Task: estimate the DFT-PBE result for orthorhombic InAl2P3 (Pmm2, No. 25) ((010) biaxial strain, ε_∥ = -3.6%, ε_⊥ = 0) (remark: doubtful).
Answer: mean electronic dielectric constant ε_∞ 8.822 and n_∞ (orientational average) 2.970

Q: What does PBE+D3(BJ) give for trigonal Al4TeSeS2 (P3m1, No. 156)?
A: The hole conductivity effective mass (directional harmonic mean) is 0.305 mₑ, the VRH shear modulus G is 19.21 GPa, the VRH-averaged elastic modulus E is 47.76 GPa, the elastic stiffness constant C11 is 94.82 GPa and the elastic stiffness constant C12 is 25.22 GPa.

Task: estimate the SevenNet-0 (machine-learned potential) result for tetragonal InBa2NbO6 (P4/mmm, No. 123) (remark: without LO-TO splitting).
Answer: top zone-centre optical mode 696 cm^-1

Q: What does DFT-HSE06 give for trigonal GeTi3O8 (P312, No. 149) (-1.5% axial strain in the [0001] direction)?
A: The theoretical E_g^dir is 5.192 eV.

Task: estimate the DFT-PBEsol result for TiNbSe4 (Cmmm).
Answer: V/N 22.3 Å^3/atom

Q: What does DFT-PBEsol give for Na2AgAl3O6 (C2/c)?
A: The theoretical electronic band gap is 2.07 eV.

Q: What does DFT-r2SCAN give for tetragonal ZrVC2 (P4/mmm, No. 123)?
A: The Θ_D (elastic) is 799.5 K.

Task: estimate the PBE+D3(BJ) result for rhombohedral InGaSe2Te (R3m, No. 160).
Answer: V/N 24.6 Å^3/atom

Task: estimate the DFT (LDA) result for a sheet of Zr2PtSe6 (on the lattice of HfZr2Se6).
Answer: electron affinity (EA) 5.02 eV

Task: estimate the rev-vdW-DF2 result for rhombohedral GeSi4C5 (R3m, No. 160) (at a pressure of 0.5 GPa).
Answer: volume change -0.603 %

Task: estimate the DFT-r2SCAN result for TlSr2AsCl2 (P-6m2).
Answer: DOS near E_F (about ±0.2 eV) 0.638 states/eV per atom

Task: estimate the DFT-PBEsol result for a two-dimensional structure of HSnPO3 (uniaxial strain ε_yy = +2.25%, y in-plane and ⊥ shortest lattice vector).
Answer: electron affinity (EA) 2.03 eV

Q: What does DFT-PBE give for cubic Ti3Sn (Pm-3m, No. 221) (-1.5% axial strain in the [001] direction) (remark: without LO-TO splitting)?
A: The top zone-centre optical mode is 247 cm^-1.

Q: What does SevenNet-l3i5+D3(BJ) (machine-learned potential) give for trigonal Cd3Mg3SSe5 (P3m1, No. 156)?
A: The V/N is 26.8 Å^3/atom.

Task: estimate the DFT-r2SCAN result for cubic MoCo2Al (Fm-3m, No. 225) (-1.5% axial strain in the [001] direction).
Answer: DOS near E_F (about ±0.2 eV) 0.552 states/eV per atom, mean Fermi speed 3.162 10⁵ m/s, spin polarization near the Fermi level 92.03 % and max. atomic spin moment m_s 1.320 μ_B

Task: estimate the rev-vdW-DF2 result for tetragonal B2Te5 (I4/m, No. 87).
Answer: Θ_D (elastic) 228.9 K